{"compound": "4H-SiC (P63mc) with a substitutional O concentration of 1.3×10²¹/cm³ (2.78% of Si lattice sites)", "system": "neutral dopants in a periodic supercell, hexagonal site with 4 C neighbours, lattice fixed at the undoped host's r2SCAN values, site symmetry m, without spin-orbit coupling", "method": "LAK on r2SCAN geometries", "remark": "not checked against measurements; another form is close in energy, and other methods may prefer it", "share of the conduction band edge on O [%]": 1.9, "spin splitting of the conduction band edge (minority minus majority) [eV]": 0.035}